DFT results

a-InGaZnO$_{4}$, H that isn't a hydroxyl's at an O vacancy holding two H (charge +1; with a neutral H atom or a hole on O)
functional: r2SCAN
remark: not checked against measurements; a learned potential made the glass; such forms are almost never the stable ones; some sites aren't minima in HSE06; most sites ionize in HSE06
¹H isotropic hyperfine coupling a$_{iso}$ averaged over 10 sites: 484 MHz
lowest ¹H A$_{iso}$ among 10 sites: 5 MHz
isotropic part of the ¹H hyperfine tensor (highest value among 10 sites): 861 MHz
standard deviation (1σ) of the ¹H isotropic hyperfine coupling constant over 10 sites: 315 MHz
isotropic ¹H hyperfine coupling (mean over the 4 sites where it's bonded to 1 In and 1 Zn): 522 MHz
isotropic ¹H hyperfine coupling (mean over the 4 sites where it's bonded to 2 Zn): 509 MHz